Task: estimate the a dielectric-dependent hybrid with spin–orbit coupling result for a PbTiO<sub>3</sub>/K<sub>0.5</sub>Ag<sub>0.5</sub>TaO<sub>3</sub> heterostructure grown on PbTiO<sub>3</sub>(001) (remark: this method failed a lab check: barrier for electrons).
Answer: electron barrier from PbTiO<sub>3</sub> into K<sub>0.5</sub>Ag<sub>0.5</sub>TaO<sub>3</sub> 0.223 eV

Task: estimate the r2SCAN with HSE06 band edges result for IrSi in contact with diamond(110) (remark: this method failed its lab check).
Answer: Schottky barrier height for electrons 4.34 eV and Schottky barrier height for holes 0.96 eV

Q: What does r²SCAN give for an interstitial copper atom at the interface of In<sub>0.5</sub>Al<sub>0.5</sub>As grown on (001)-oriented In<sub>0.5</sub>Ga<sub>0.5</sub>As (areal density 1.44 × 10¹⁴ cm⁻²)?
A: The energy change on moving from the main interface site to an interstitial site in the interior of In<sub>0.5</sub>Ga<sub>0.5</sub>As is -0.06 eV, the energy change on moving from the main interface site to an interstitial site in the interface is 0.00 eV and the energy change on moving from the main interface site to an interstitial site in the interior of In<sub>0.5</sub>Al<sub>0.5</sub>As is 0.02 eV.

Task: estimate the r2SCAN+rVV10 result for a film of ScPt(110) on ZrSiO<sub>4</sub>(110) (remark: this method failed a lab check: work of separation).
Answer: separation work 1.31 J m⁻²

Task: estimate the r2SCAN with HSE06 band edges result for Ni<sub>3</sub>Sn<sub>4</sub> in contact with α-Ga<sub>2</sub>O<sub>3</sub>(0001) (remark: this method failed its lab check).
Answer: Schottky barrier height for electrons 1.42 eV and Schottky barrier height for holes 3.20 eV

Q: What does r2SCAN+rVV10 give for ML PtS<sub>2</sub> in contact with Ti(11-20) (remark: the sheet didn't stay whole)?
A: The unrelaxed W<sub>sep</sub> is 10.359 J m⁻², the vertical distance between the monolayer and the surface is 0.569 Å, the WF of the contact is 3.348 eV and the shift of the vacuum level caused by the 2D overlayer is 2.148 eV.

Task: estimate the HSE result for Zn impurity at the Ga site of the NiAl(001)/GaAs(001) heterointerface (areal density 1.56 × 10¹⁴ cm⁻²) (remark: a nearly equal site gives another shift; the reference site may not be converged; a lone dopant may differ; an idealized interface; the same calculation in r2SCAN failed its lab check on Si and Ge).
Answer: segregation energy from bulk GaAs -0.78 eV

Task: estimate the HSE06 with spin–orbit coupling result for a MgSTe (Te fraction 0.1875)/CdSSe (Se fraction 0.5625) heterostructure grown on InP(001).
Answer: electron barrier from MgS<sub>0.8125</sub>Te<sub>0.1875</sub> into CdS<sub>0.4375</sub>Se<sub>0.5625</sub> -1.457 eV, hole barrier from MgS<sub>0.8125</sub>Te<sub>0.1875</sub> into CdS<sub>0.4375</sub>Se<sub>0.5625</sub> -0.219 eV, calculated bandgap of MgS<sub>0.8125</sub>Te<sub>0.1875</sub> 3.276 eV and calculated bandgap of CdS<sub>0.4375</sub>Se<sub>0.5625</sub> 1.601 eV

Task: estimate the r2SCAN+rVV10 with HSE06 band edges result for Te(10-10) on top of RbLuSe<sub>2</sub>(10-14).
Answer: hole barrier from Te into RbLuSe<sub>2</sub> 0.56 eV and electron barrier from RbLuSe<sub>2</sub> into Te -1.68 eV

Q: What does r2SCAN+rVV10 give for Ta(110)/CaF<sub>2</sub>(111) (remark: this method failed a lab check: a work of adhesion's change between two substrates)?
A: The ideal work of separation (W<sub>sep</sub>) is 0.59 J m⁻², the min(W<sub>sep</sub>, 2γ_metal) is 0.59 J m⁻² and the contact angle is 143 deg.

Task: estimate the r2SCAN+rVV10 result for a film of GdTaO<sub>4</sub>(001) on SnO(001).
Answer: separation work 0.73 J m⁻², minimum interfacial distance 2.98 Å and dipole-induced potential shift at the interface 0.54 eV

Q: What does r2SCAN with HSE06 band edges give for the crystalline CrNb–amorphous ZrO<sub>2</sub> interface, with 7 O/nm² at the interface (remark: a learned potential made the glass; doubtful)?
A: The Schottky barrier height for holes is 3.739 eV.

Task: estimate the r²SCAN result for an a-SiO<sub>2</sub>/largely crystalline HfO<sub>2</sub> stack with a dipole layer of 75% P/25% Nd oxide (remark: a learned potential made the glass).
Answer: ΔV<sub>th</sub> -0.706 V, Δt (thickness added to the stack) 3.592 Å and (E − E<sub>crystalline</sub> oxide) per cation -0.820 eV

Q: What does r2SCAN+rVV10 give for Ag(111)/4H-type SiC(11−20)?
A: The interface distance d<sub>int</sub> is 2.10 Å.

Task: estimate the r2SCAN with HSE06 band edges result for GaV on amorphous HfO2 (remark: a learned potential made the glass; doubtful).
Answer: Schottky barrier height for holes 4.011 eV

Q: What does r2SCAN+rVV10 with HSE06 band edges give for a ThIr<sub>5</sub>(0001) contact on Te<sub>2</sub>O<sub>5</sub>(001) (remark: this method failed a lab check: a barrier's change between two metals on one substrate)?
A: The Schottky barrier height for electrons is 0.82 eV and the Schottky barrier height for holes is 2.51 eV.

Task: estimate the r²SCAN result for the crystalline TiZr–amorphous HfO<sub>2</sub> interface, with 2 O/nm² at the interface (remark: a learned potential made the glass; this method failed its lab check).
Answer: EWF 3.668 eV

Task: estimate the r2SCAN+rVV10 result for a film of AsS<sub>2</sub>(100) on rhombohedral Al<sub>2</sub>O<sub>3</sub>(0001).
Answer: separation work 0.67 J m⁻², minimum interfacial distance 1.93 Å and dipole-induced potential shift at the interface -0.04 eV

Task: estimate the r2SCAN+rVV10 with HSE06 band edges result for I4/mmm In(001) on P42/mnm MgF2(100) (remark: this method failed a lab check: a barrier's change between two metals on one substrate).
Answer: Schottky barrier height for electrons 1.96 eV and Schottky barrier height for holes 7.68 eV

Task: estimate the r2SCAN+rVV10 result for a film of LiGa(100) on hexagonal MoTe<sub>2</sub>(0001).
Answer: minimum interfacial distance 2.76 Å and dipole-induced potential shift at the interface -0.51 eV

Q: What does r2SCAN+rVV10 give for a film of TaO<sub>2</sub>(100) on Ca<sub>2</sub>SiO<sub>4</sub>(010) (remark: this method failed a lab check: work of separation)?
A: The separation work is 1.87 J m⁻².

Task: estimate the r2SCAN+rVV10 result for Pnma Mg2SiO4(100) on Ibam SiSe2(100).
Answer: separation work 0.26 J m⁻², minimum interfacial distance 2.81 Å and dipole-induced potential shift at the interface 0.08 eV

Q: What does r2SCAN+rVV10 give for Rh(111) on LiYF4(112) (scheelite structure)?
A: The interface distance d<sub>int</sub> is 2.15 Å.

Task: estimate the r2SCAN with HSE06 band edges result for Pd<sub>3</sub>P in contact with AlGaN<sub>2</sub>(0001) (remark: this method failed its lab check).
Answer: Schottky barrier height for electrons 1.82 eV and Schottky barrier height for holes 2.36 eV